First-principles data

hexagonal Sn2Ag2Co in P-6m2, hexagonal, (11-20) face, film thickness 8.8 Å by DFT-PBE (remark: doubtful: it includes the strain energy of another functional's geometry) => surface energy γ 0.8 J m-2
CaF2-type NiSi2, (1 1 1) face, film thickness 9.4 Å by DFT (LDA) => theoretical electronic band gap 0.0 eV
PbCdSnTe3 in P3m1, (11-20) surface, 8.8 Å film by AM05 => conduction band minimum below the vacuum level 4.0 eV
tetragonal AgSrSF in P4/nmm, tetragonal by rev-vdW-DF2 => theoretical lowest direct band-gap energy E_dir 1.176 eV
monoclinic ordered BiSbSe1.5Te0.5S in Pm, monoclinic by PBE+D3(BJ) => volume 27 Å3/atom
hexagonal ordered Ta0.4Nb0.6P in P-6m2, hexagonal, neutral P vacancy (VP) (site 3 of 3), supercell size: 30 atoms, reference: pure elements by DFT-PBEsol (remark: doubtful) => formation enthalpy 4.1 eV
orthorhombic ordered W0.5Mo0.5O3 in Pmn21, orthorhombic by DFT (LDA) => theoretical electronic band gap 1.2 eV
tetragonal Zr2N in P42/mnm, tetragonal, (0 0 1) face, film thickness 4.9 Å by DFT-r2SCAN => work function Φ 3.4 eV
Ga6Te3Se2S, sheet by DFT-PBE (remark: doubtful) => VBM depth below vacuum 5.1 eV
SrCl2, film, in (010) orientation,, roughly 13 Å in thickness, outermost Cl sites occupied by F by revPBE+D3(BJ) => VBM depth below vacuum 6.3 eV
cubic ordered Mg0.25Zn0.75O in Pm-3m, cubic by PET-OMat-S (machine-learned potential) => incompressibility 157 GPa
zinc-blende CuBr, (1 1 0) face, film thickness 12.1 Å by revPBE => conduction band minimum below the vacuum level 3.0 eV
orthorhombic perovskite ScLaO3, (0 0 1) face, film thickness 11.3 Å by DFT-PBEsol => VBM depth below vacuum 5.6 eV
tetragonal NbTiN2 in I41/amd, tetragonal, (0 0 1) face, film thickness 8.6 Å by DFT (LDA) => near-Fermi-level density of states (DOS, window half-width ≈ 0.2 eV) 0.499 states/eV per atom
monoclinic ordered Ge1.5Si1.5N4 in Cc, monoclinic by PET-OMat-S (machine-learned potential) => enthalpy of formation -0.6 eV atom⁻¹
CrOBr, sheet by DFT-HSE06 => theoretical electronic band gap 3.0 eV